BLYP+U predicts that FeK3O2 (P4_12_12) has a largest spin moment on one atom of 2.930 μB.